Simulation summary

[PET-OMat-S (machine-learned potential)] HgZn3S2Se2 [P3m1], neutral S vacancy (site 2 of 4), 48-atom cell, from the pure elements: E_f = 1.29 eV
[r2SCAN meta-GGA] Au6AgIn3 [P21/m, no. 11], neutral Au on the In site (AuIn) (next to 1 Ag and 8 Au), 40-atom supercell, referenced to the pure elements: E_f = 0.70 eV
[PET-OMat-S (machine-learned potential)] ordered Ag3In0.5Al0.5 [R-3, no. 148], neutral In on the Al site (InAl), 32-atom supercell, referenced to the pure elements: E_f = -0.12 eV
[r2SCAN+SOC] Ti3CuGa3 [C2/m], neutral Ti vacancy (next to 3 Cu, 6 Ga and 4 Ti), 42-atom cell, from the pure elements (remark: doubtful: it includes the strain energy of another functional's geometry): E_f = 2.18 eV
[r2SCAN+SOC] Zr6AuSn2 [P31m, no. 157], neutral missing Zr atom (VZr) (13-fold site), 27-atom supercell, referenced to the pure elements (remark: doubtful: it includes the strain energy of another functional's geometry): E_f = 3.13 eV
[optB88-vdW] Ta2W3S5Se5 [Cm], neutral S vacancy (site 2 of 5), 30-atom cell, from the pure elements (remark: doubtful: it includes the strain energy of another functional's geometry): E_f = 3.35 eV
[r2SCAN meta-GGA] rutile HfO2 [P42/mnm], neutral Hf vacancy, 24-atom cell, Hf-rich (remark: doubtful: two programs disagree under PBEsol): E_f = 18.79 eV
[DFT (PBEsol)] KTaO3 [C2/m], neutral Li interstitial, 30-atom cell, from the pure elements: E_f = 0.42 eV
[MS0] In3Ga4P7 [R3m, no. 160], neutral P on the Ga site (PGa) (site 1 of 4), 42-atom supercell, referenced to the pure elements (remark: doubtful: it includes the strain energy of another functional's geometry): E_f = 3.16 eV
[PET-OMat-S (machine-learned potential)] Ni6BSi2 [P31m], neutral Ni vacancy (12-fold site), 27-atom cell, from the pure elements: E_f = 1.62 eV
[SevenNet-l3i5 (machine-learned potential)] Rb2TeBr4I2 [I4/m, no. 87], neutral missing I atom (VI), 36-atom supercell, referenced to the pure elements: E_f = 0.58 eV
[DFT (PBEsol)] Ga3Al3N5P [Cm], neutral Al-on-Ga antisite (site 1 of 3), 36-atom cell, from the pure elements: E_f = -1.31 eV
[TM] Hf2Ta3VC6 [P3m1], neutral Ta vacancy (site 2 of 3), 48-atom cell, from the pure elements (remark: doubtful: it includes the strain energy of another functional's geometry): E_f = 5.89 eV
[r2SCAN meta-GGA] CuInSn [P4/nmm, no. 129], neutral Cu on the Sn site (CuSn), 24-atom supercell, referenced to the pure elements: E_f = 0.43 eV
[r2SCAN meta-GGA] Sr2Ni4SnSb3 [P-4m2, no. 115], neutral Sn on the Sr site (SnSr), 30-atom supercell, referenced to the pure elements: E_f = 2.92 eV
[r2SCAN+rVV10] Hf2MnRh [P4/mmm, no. 123], neutral Rh on the Mn site (RhMn), 32-atom supercell, referenced to the pure elements: E_f = -1.20 eV
[r2SCAN+D3(BJ)] Pt2CuAl [P4/mmm], neutral He interstitial, 32-atom cell, from the pure elements: E_f = 4.46 eV
[DFT (PBEsol)] Sr3AsClBr2 [P4/mmm, no. 123], neutral Br on the Cl site (BrCl), 28-atom supercell, referenced to the pure elements: E_f = 0.28 eV
[DFT (PBEsol)] InNiGe [F-43m, no. 216], neutral Ge on the In site (GeIn), 24-atom supercell, referenced to the pure elements: E_f = -0.22 eV
[DFT (PBEsol)] Ga2Al2BAs5 [Cm, no. 8], neutral missing Al atom (VAl) (site 1 of 2), 30-atom supercell, referenced to the pure elements: E_f = 3.27 eV
[HSE06 hybrid DFT] CsMg2Cd2As3 [P4mm, no. 99], neutral missing As atom (VAs) (next to 4 Mg), 32-atom supercell, referenced to the pure elements (remark: doubtful: it includes the strain energy of another functional's geometry): E_f = 3.54 eV
[PET-OMat-S+D3(BJ) (machine-learned potential)] Li3LuBr6 [C2, no. 5], neutral missing Li atom (VLi) (site 3 of 3), 30-atom supercell, referenced to the pure elements: E_f = 3.09 eV
[N12] ordered Sr0.5Ca0.5TiO3 [I-42m, no. 121], neutral missing Ti atom (VTi), 40-atom supercell, referenced to the pure elements (remark: doubtful: it includes the strain energy of another functional's geometry): E_f = 14.94 eV
[DFT (PBEsol)] Al6BP7 [R3m, no. 160], neutral missing Al atom (VAl) (site 6 of 6), 56-atom supercell, referenced to the pure elements: E_f = 4.37 eV
[GAM] Rb2ThPbS4 [P2/m], neutral Pb-on-Th antisite, 32-atom cell, from the pure elements (remark: doubtful: it includes the strain energy of another functional's geometry): E_f = 5.98 eV
[DFT-LDA] TaMn4Ga [F-43m, no. 216], neutral Ga on the Mn site (GaMn), 24-atom supercell, referenced to the pure elements (remark: doubtful: it includes the strain energy of another functional's geometry): E_f = -0.13 eV
[PET-MAD-S 1.6 (machine-learned potential)] B3N2As [P3m1], neutral B-on-As antisite (site 2 of 2), 48-atom cell, from the pure elements: E_f = -2.63 eV
[HSE06 hybrid DFT] K2FeO6I [Fm-3m, no. 225], neutral Fe on the I site (FeI), 40-atom supercell, referenced to the pure elements (remark: not the ground state; doubtful: it includes the strain energy of another functional's geometry): E_f = 1.82 eV
[r2SCAN+SOC] Hf2Ta2WC5 [R-3m, no. 166], neutral missing W atom (VW), 40-atom supercell, referenced to the pure elements (remark: doubtful: it includes the strain energy of another functional's geometry): E_f = 1.39 eV
[DFT-LDA] ordered CdS0.4Se0.6 [I-4m2, no. 119], neutral Cd self-interstitial (Cd(i)), 30-atom supercell, referenced to the pure elements (remark: doubtful: it includes the strain energy of another functional's geometry): E_f = 1.75 eV
[PET-OMat-S (machine-learned potential)] ordered Ta0.5Nb0.5W3 [Cmmm, no. 65], neutral Nb on the Ta site (NbTa), 32-atom supercell, referenced to the pure elements: E_f = 0.16 eV
[r2SCAN+SOC] ordered Sn0.4Si0.6 [I-4m2, no. 119], neutral Sn on the Si site (SnSi) (site 2 of 3), in the silicon-rich limit, using a cell of 30 atoms (remark: doubtful: it includes the strain energy of another functional's geometry): E_f = -0.39 eV